With r2SCAN meta-GGA, we obtain for a Si dangling bond (backed by two Si and one Ge) with added H near the interface of HfO2/SiO2 on Si0.5Ge0.5(001) strained to Si (0.6 Å into the Si₀.₅Ge₀.₅ from interface 1, its upper (001) face against SiO₂) (remark: one site in one model; a lower structure may be missing; the same calculation in HSE06 missed its lab check) a binding energy (positive if bound) relative to interstitial H 6.7 Å into the Si0.5Ge0.5 (Fermi level at mid-gap of Si0.5Ge0.5) of 2.35 eV and a binding energy (positive if bound) relative to interstitial H 6.7 Å into the Si0.5Ge0.5 (Fermi level at the CBM of Si0.5Ge0.5) of 1.93 eV.